formula & space group & case & functional & result \\
\hline
NiSiO$_{3}$ & C2/c & - & r2SCAN+rVV10 & largest local spin magnetic moment μ$_{spin}$ 1.721 μ_B \\
MgLaPd2 & R-3m & (10-10) surface, 7.8 Å film & HSE06 hybrid DFT & WF 3.01 eV \\
RuAl$_{2}$ & I4/mmm & substitutional rhenium on the aluminum site, on 1 of 18 sublattice sites & r2SCAN+rVV10 & substitutional energy 2.37 eV \\
BaIrAl$_{4}$ & Pmma & - & r2SCAN meta-GGA & crystallographic density D$_{x}$ 5.594 g/cm^3; mean distance to the closest neighbouring atom 2.672 Å; a 7.977 Å; unit-cell edge length b 4.164 Å; cell parameter along the c axis 7.819 Å; average distance from Al to its 2 nearest neighbors 2.567 Å \\
Al2TaNbO8 & P2 & - & mBJ & calculated bandgap 4.20 eV \\
FrLi$_{2}$As & - & thin (010)-oriented layer, ≈14-Å-thick layer, indices in the ordered crystal's lattice basis & HSEsol & calculated smallest direct gap 1.142 eV \\
RuGaF$_{6}$ & R-3 & neutral ruthenium monovacancy, simulation box of 32 atoms & LDA+U & cell spin magnetic moment 6 μ_B; largest local spin magnetic moment μ$_{spin}$ 1.405 μ_B \\
NbCo$_{3}$Al$_{2}$ & P4/mmm & (110) slab, 7.8 Å thick & DFT (PBEsol) & WF 4.62 eV \\